Simulation summary

With DFT-HSE06, we obtain for Sn₂S₃Se (Cm, monoclinic) (remark: doubtful: it includes the strain energy of another functional's geometry) an energy relative to the P21/m order of 1.314 meV/atom. With DFT-HSE06, we obtain for BiSbTe3 (Cm) (remark: doubtful: it includes the strain energy of another functional's geometry) an energy relative to the P21/m order of 2.159 meV/atom. Calculations on Ti₃HfSi₄ (Pm, monoclinic) (Pm order with 30% unlike pairs) with PET-OMAD-S (machine-learned potential) yield an energy relative to the P21/m order of -3.664 meV/atom. Calculations on Hf2Se3Te (Pm) with MACE-MPA-0+D3(BJ) (machine-learned potential) yield an energy relative to the P21/m order of -0.997 meV/atom. Calculations on CoFeB₂ (Pmc2₁, orthorhombic) with MACE-MPA-0 (machine-learned potential) yield an energy relative to the P21/m order of -2.292 meV/atom. Calculations on TiZr₂N₃ (C2/m, monoclinic) with DFT (LDA) (remark: doubtful: it includes the strain energy of another functional's geometry) yield an energy relative to the P21/m order of -4.827 meV/atom. Calculations on In2SeS (P-1) with r2SCAN+D3(BJ) (remark: doubtful: it includes the strain energy of another functional's geometry) yield an energy relative to the P21/m order of -1.309 meV/atom. With WC, we obtain for PtSTe (P2/m, monoclinic) (Pm order with 67% unlike pairs) (remark: doubtful: it includes the strain energy of another functional's geometry) an energy relative to the P21/m order of -20.11 meV/atom. With DFT (LDA), we obtain for BiSbSeTe₂ (P2/m, monoclinic) (remark: doubtful: it includes the strain energy of another functional's geometry) an energy relative to the P21/m order of 0.370 meV/atom.